Computed values

Compound	Space group	Case	Functional	Remark	Result
zinc metasilicate (ZnSiO3)	No. 155	-	rigid-ion Morse (force field)	without LO-TO splitting	highest optical phonon frequency at Γ 920 cm^-1
YCrNi4	F-43m	-	r²SCAN+rVV10	-	density of states within about 0.2 eV of the Fermi energy 0.777 states/eV per atom; DOS spin polarization near E_F -34.73 %; maximum local spin moment 3.799 μB
Ba6Au3Sb2As	No. 15	-	GGA-PBEsol	-	bulk modulus 38 GPa
C6H5ClN2	No. 2	P = 2 GPa	DFT-LDA	-	theoretical minimum direct energy gap 2.342 eV
CH3F2NOS	No. 2	biaxial ε_∥ = +2%, (100) plane	HSE06+D3	-	longest center-to-vertex distance in the N coordination polyhedron 1.455 Å; relative change in the (100) interplanar spacing -1.546 %
rhenium hexachloride (ReCl6)	No. 162	biaxial ε_∥ = -2%, (0001) plane	r²SCAN+rVV10	-	density of states within about 0.2 eV of the Fermi energy 0.467 states/eV per atom; DOS spin polarization near E_F 99.50 %; maximum local spin moment 0.936 μB; energy difference ΔE with respect to the unstrained lattice 3.841 meV atom⁻¹; average of the two in-plane principal stresses (tension taken as positive) -1.147 GPa
CaGaAsO	No. 186	strained +0.75% in shear between [0001] and [1-100]	HSE06 hybrid DFT	-	theoretical energy gap 2.4 eV
MnFe6	C2/m	+1% uniaxial strain along [010]	HSE06 hybrid DFT	not the ground state; doubtful: it relaxed to a cell whose proportions differ from the given one's by over 8%	average volume per atom 13 Å³/atom